Na2Ag2HfTe4 (space group C2/m, #12) was studied in r²SCAN+rVV10, where its reflectivity (450 nm) equals 30 %, its reflectivity (550 nm) equals 38 %, its reflectivity (633 nm) equals 38 % and its reflectivity (650 nm) equals 38 %.

Within DFT-r2SCAN, LaYPd4Al2 (space group P-6m2, #187) is found to have a reflectivity (450 nm) of 38 %, a reflectivity (550 nm) of 37 %, a reflectivity (633 nm) of 61 % and a reflectivity (650 nm) of 65 %.

Within DFT-r2SCAN, SrRh3Si7 (space group R-3c, #167) is found to have a reflectivity (450 nm) of 51 %, a reflectivity (550 nm) of 45 %, a reflectivity (633 nm) of 45 % and a reflectivity (650 nm) of 46 %.

Pd5Cu6Zn (space group Immm) was studied in DFT-r2SCAN, where its reflectivity (450 nm) equals 56 %, its reflectivity (550 nm) equals 61 %, its reflectivity (633 nm) equals 65 % and its reflectivity (650 nm) equals 65 %.

Within DFT-r2SCAN, YSi (space group Cmcm, #63) is found to have a reflectivity (450 nm) of 44 %, a reflectivity (550 nm) of 43 %, a reflectivity (633 nm) of 42 % and a reflectivity (650 nm) of 42 %.

Within DFT-r2SCAN, V3Ga2N (space group P4_132, #213) is found to have a reflectivity (450 nm) of 44 %, a reflectivity (550 nm) of 50 %, a reflectivity (633 nm) of 52 % and a reflectivity (650 nm) of 52 %.

BaPd4P2 (space group P4_2/mnm, #136) was studied in DFT-r2SCAN, where its reflectivity (450 nm) equals 40 %, its reflectivity (550 nm) equals 44 %, its reflectivity (633 nm) equals 46 % and its reflectivity (650 nm) equals 47 %.

Within DFT-r2SCAN, Sr3Pd3Ga8 (space group C2/m, #12) is found to have a reflectivity (450 nm) of 57 %, a reflectivity (550 nm) of 63 %, a reflectivity (633 nm) of 64 % and a reflectivity (650 nm) of 64 %.